Simulation summary

formula & symmetry & case & theory & remark & result \\
\hline
NaCl-type manganese mononitride & - & hydrogen-for-nitrogen substitution, substitution level 1/16 & TM & not the ground state; doubtful: it includes the strain energy of another functional's geometry & substitution energy 0.82 eV \\
A15 Ta3Au & Pm-3n & Ru substituting for Au, 1 in 8 & DFT-r2SCAN & - & substitution energy -1.25 eV \\
Si8 Ti5 W3 & Pmm2, no. 25 & neutral silicon vacancy (site 3 of 4), simulation box of 32 atoms & BEEF-vdW & - & electronic density of states near the Fermi level (within about 0.4 eV) 0.649 states/eV per atom \\
Ag1 Al12 Cu1 & C2/m, no. 12 & - & DFT-PBEsol & - & density 3.719 g/cm^3; ⟨d$_{NN}$⟩ 2.751 angstrom; cell parameter a 31.60 angstrom; b 2.834 angstrom; length of lattice vector c 4.945 angstrom; lattice angle β of the conventional cell 93.07 ° \\
chalcopyrite cadmium germanium arsenide & I-42d, no. 122 & niobium-for-cadmium substitution, substitution level 1/10 & DFT-r2SCAN & - & cell spin magnetic moment 1.074 μ_B; highest spin moment of any atom 0.674 μ_B \\
B20 NiSi & P213 & - & optB88-vdW & - & electronic density of states near the Fermi level (within about 0.4 eV) 0.358 states/eV per atom \\
Mg2 Sn5(100) surface & P4/mbm, no. 127 & d$_{slab}$ = 5.2 Å & DFT-PBEsol & - & γ$_{surf}$ 0.56 J/m² \\
Fe3 Ga3 Hf1 Ir2 Rh1 Ti2 & Cm, no. 8 & - & DFT-PBEsol & - & volume per atom 13.4 Å³/atom \\
shandite Co$_{3}$Sn$_{2}$Se$_{2}$ & - & neutral selenium vacancy, simulation box of 28 atoms & DFT-PBEsol & - & electronic density of states near the Fermi level (within about 0.4 eV) 0.707 states/eV per atom; spin polarization near the Fermi level -1.63 %; cell spin magnetic moment 3.622 μ_B; highest spin moment of any atom 0.767 μ_B \\
Ba2 Cd1 Sb2 & Cmc2$_{1}$, no. 36 & - & DFT-PBEsol & without LO-TO splitting & highest phonon wavenumber at q = 0 (without LO–TO splitting) 139 cm-1 \\
Cr1 N4 Ti2 Zr1 & P4/mmm, no. 123 & neutral nitrogen vacancy (next to 4 Ti and 2 Zr), 32-atom simulation cell, with respect to the elemental phases & DFT-PBEsol & - & E$_{form}$ 3.03 eV \\
Ag1 Au5 Sc6 & Cmmm, no. 65 & - & r2SCAN+SOC & doubtful: it includes the strain energy of another functional's geometry & enthalpy of formation -0.82 eV per atom \\